The reaction Hf-N + H2O → Hf-OH + H-N of one molecule with one Hf-N bond in amorphous Hf₂Si₂O₅N₂ network (at one 2.17 Å bond picked as typical, with the attacked Hf bonded to 3 N and 5 O, and the leaving N to 1 Si and 3 Hf at angles of 90°, 109° and 125° to the bond) was studied in r2SCAN+rVV10 (remark: barely checked against measurements; a learned potential made the glass; other bonds change too; probably about 0.2 eV too low, to judge by coupled cluster on molecules; the search is unsure in glasses with a metal; the attacked bond doesn't fully break; a higher saddle may lie on the way), where its transition-state energy (relative to the free gas and the empty glass) equals 0.64 eV and its activation barrier (from the molecule's lowest state beside the bond) equals 0.93 eV.

Sb:Hf₀.₅Zr₀.₅O₂ in the antipolar Pbca phase, 12.5 cation% Sb, with compensating V_O on 3.12% of O sites (stress-free, one quasi-random Hf14Zr14Sb4O62 cell) was studied in LDA (remark: not checked against measurements), where its shortest edge of the pseudocubic cell equals 5.020 Å, its middle edge of the pseudocubic cell equals 5.069 Å and its longest edge of the pseudocubic cell equals 5.203 Å.

polar orthorhombic (Pca21) HfO₂ with V on 3.12% of the cation sites and N on 1.56% of the anion sites (stress-free, one quasi-random Hf31VO63N cell, single domain, axis 1 the long one and 3 along the polarization as counted from fluorite) was studied in r²SCAN (remark: not checked against measurements), where its elastic constant C11 equals 344 GPa, its elastic constant C22 equals 402 GPa, its elastic constant C33 equals 401 GPa, its elastic constant C23 equals 127 GPa, its elastic constant C13 equals 96 GPa and its elastic constant C12 equals 127 GPa.

The reaction Si-H + H2S → Si-SH + H2 of one molecule with one Si-H bond in non-crystalline SiCN hydrogenated to 39 at.% H (cell formula Si₃₆N₂₂C₂₈H₅₄) (at one 1.5 Å bond picked as typical, with the attacked Si bonded to 1 H, 1 N and 2 C, and the leaving H to 1 Si) was studied in r2SCAN on r2SCAN+rVV10 geometries (remark: barely checked against measurements; the glass is a bond-switching model; probably about 0.2 eV too low, to judge by coupled cluster on molecules), where its transition-state energy (relative to the free gas and the empty glass) equals 1.99 eV and its activation barrier (from the molecule's lowest state beside the bond) equals 2.18 eV.

Within PBE0-D3(BJ), the gas-phase reaction AuMe3(PMe3) → AuMe2(PMe3) + Me is found to have a Au-C distance to the leaving ligand in the reactant of 2.111 Å, a total Wiberg-Mayer bond order to the leaving ligand of 0.48, a relaxed force constant of the bond that breaks of 207 N/m, a Bader charge on the leaving ligand in the reactant of -0.28 e and an electronic dissociation energy to unrelaxed fragments of 305 kJ/mol.

Within GGA-PBEsol, diffusion of the O vacancy along the (01-12) twin boundary in corundum Al2O3 (charge 0) (remark: not checked against measurements; not relaxed in its magnetic state) is found to have a segregation energy from the same defect in bulk Al2O3 (negative if bound) of -0.12 eV.

Within r²SCAN, Ti hopping between interstitial positions in baddeleyite (ZrO₂) (path: the lowest for long-range travel along one line, charge +4) (remark: not checked against measurements) is found to have a migration barrier of 2.23 eV.

gaseous Se(NHMe)2 was studied in PBE0-D3(BJ), where its Se-N distance (centre to ligand) equals 1.831 Å, its intrinsic atomic orbital charge on the central Se equals 0.44 e and its Bader charge on the central Se equals 0.73 e.

Within r2SCAN on r2SCAN+rVV10 geometries, a surface In atom (bonded to 5 O; 1.5 Å below the adsorbate-free surface's top heavy atom) beside the adsorbed product of the step O-H* + Hf(NEtMe)4 → O-Hf(NEtMe)3* + HNEtMe on hydroxylated bixbyite In₂O₃(111) surface with 3.4 bridging OH groups per nm² (coverage 0.56 per nm²) (remark: the product may have lower forms; less sure, as electrons probably drifted into a level that the hole pulls down) is found to have a Bader charge of In (with the core hole, counting its charge) of 2.25 e.

Within r²SCAN, P42/nmc-phase Hf₀.₅Zr₀.₅O₂ whose cation sites are 6.25% Gd and whose anion sites are 3.12% F (stress-free, one quasi-random Hf15Zr15Gd2O62F2 cell) (remark: not checked against measurements; the tetragonal cell has distorted in this method) is found to have a shortest edge of the pseudocubic cell of 5.114 Å, a middle edge of the pseudocubic cell of 5.122 Å and a longest edge of the pseudocubic cell of 5.229 Å.

gaseous GaBr3(C2H4) was studied in PBE0-D3(BJ), where its Ga-Br distance (centre to ligand) equals 2.282 Å, its Ga-C distance (centre to ligand) equals 2.601 Å, its intrinsic atomic orbital charge on the central Ga equals 0.59 e and its Bader charge on the central Ga equals 1.41 e.

Within r²SCAN, Ce-doped polar orthorhombic HfO₂ (Pca2₁) with Ce on 6.25% of cation sites ((001) film at -1% biaxial strain, one quasi-random Hf30Ce2O64 cell, uniform polarization reversal with oxygen crossing the cation planes, through Pbcm) (remark: the same calculation in r2SCAN+rVV10 missed its lab check; real films switch at far lower fields) is found to have an intrinsic coercive field from the path's steepest slope (forward) of 20.2 MV/cm and an intrinsic coercive field from the path's steepest slope (backward) of 20.3 MV/cm.

The etch step (*Si)3Si(OH) + H2O(g) → (*Si)2Si(OH)2 + *SiH (H2O breaking the Si-Si back bond) on Si(111) with a monolayer of H (one on each outermost Si atom) (1.15 nm² cell) was studied in transition-state theory on rev-vdW-DF2//r2SCAN+rVV10 (remark: r2SCAN+rVV10 missed its lab check on barriers), where its log10 of the rate of crossing the barrier in s⁻¹ (from the gas at 1 Torr, per free site, 25 °C) equals -22.6, its log10 of the rate of crossing the barrier in s⁻¹ (from the gas at 1 Torr, per free site, 250 °C) equals -12.1, its log10 of the rate of crossing the barrier in s⁻¹ (from the gas at 1 Torr, per free site, 600 °C) equals -6.4, its log10 of the rate constant of crossing the barrier in s⁻¹ (from the adsorbed state, 25 °C) equals -19.1, its log10 of the rate constant of crossing the barrier in s⁻¹ (from the adsorbed state, 250 °C) equals -5.9 and its log10 of the rate constant of crossing the barrier in s⁻¹ (from the adsorbed state, 600 °C) equals 1.1.

gaseous ZrCl4(NH3)⁻ (doublet, anion of: amminetetrachlorozirconium) was studied in ωB97X-D3(BJ), where its shortest Zr-Cl distance (center to ligand) equals 2.457 Å, its longest Zr-Cl distance (center to ligand) equals 2.476 Å, its Zr-N distance equals 2.426 Å, its smallest Cl-Zr-Cl angle equals 96 degrees, its largest Cl-Zr-Cl angle equals 135 degrees and its smallest Cl-Zr-N angle equals 78 degrees.

Within r²SCAN, Li2CdSn (space group Fm-3m) (r2SCAN structure) (remark: the lattice has imaginary phonons at 295 K in one or more functionals) is found to have a mean Fermi velocity of 10.8 ×10⁵ m/s.

(CH3)2NH adsorbed on the clean Ni(111) surface (coverage 1.20 per nm², intact) was studied in rev-vdW-DF2 (remark: the same calculation in r2SCAN+rVV10 missed its lab check), where its adsorption energy (negative if bound) equals -1.19 eV.